Computed values

1. orthorhombic CaCdO2 in Pnma: r2SCAN+D4 static dielectric constant ε0 17.7